With r2SCAN+rVV10, we obtain for O₃ adsorbed at the bare (001) face of β-Mo₂N (intact molecule, surface coverage 0.69 nm^-2) (remark: the surface is metastable, as it has a lower form; at best metastable, as a reacted form is lower in r2SCAN+rVV10) a d_min(O_ads-Mo_surf) of 2.13 angstrom and a largest change in d(O–O) from the free to the adsorbed molecule of 0.179 angstrom.
With rev-vdW-DF2, we obtain for atomic oxygen adsorbed on molybdenum (110) with C₆H₆ preadsorbed at 1.7 per nm² (supercell area of 1.75 nm²) a d_min(O–Mo), adsorbate O to surface Mo of 2.05 angstrom.